Simulation summary

Calculations on N substituting for O (next to 2 Hf and 1 Ti) in HfTiO4 (P-421m) (1 in 16) with DFT-r2SCAN yield a lattice parameter a of 4.730 Å, a lattice parameter c of 6.191 Å, an average distance from the dopant site to its 3 nearest neighbors of 2.089 Å and a lattice volume change on a per-atom basis of 1.119 %.

Calculations on monoclinic In4Ga3AlAs8 (Pm) with DFT-HSE06 yield a calculated maximum gap around the Fermi energy of 0.825 eV and a calculated energy separation between the highest filled and lowest empty states of 0.825 eV.

Calculations on monoclinic BaZrAs2O8 (C2/m) with B3LYP yield a calculated maximum gap around the Fermi energy of 6.078 eV and a calculated energy separation between the highest filled and lowest empty states of 6.078 eV.

With OFR2, we obtain for monoclinic Ni6In2SnSb (P2) a density of states N(E) averaged over approximately EF ± 0.4 eV of 0.620 states/eV per atom.

Calculations on a selenium dopant on an oxygen site (Se_O) (next to 2 Ge and 1 Sn) in orthorhombic ordered Sn0.5Ge0.5O2 (Cmmm) (substituted fraction x = 1/16) with DFT-r2SCAN yield a lattice parameter a of 6.457 Å, a lattice constant b of 6.860 Å, a lattice parameter c of 3.100 Å, an average distance from the dopant site to its 3 nearest neighbors of 2.366 Å and a lattice volume change on a per-atom basis of 7.256 %.

Calculations on orthorhombic ZnGaSnSb3 (010) (Imm2) (8.9 Å slab) with HSE12+SOC (remark: doubtful: this k-mesh is coarse for a metal) yield a VBM depth below vacuum of 4.90 eV.

With DFT-HSE06, we obtain for tetragonal Ni6SbTe2 (I4mm) a calculated band gap of 0.00 eV.

Calculations on a neutral Cu interstitial in Ga7P6As (R3m) (42-atom cell, from the pure elements) with DFT-PBEsol yield a formation energy E_f of 1.97 eV.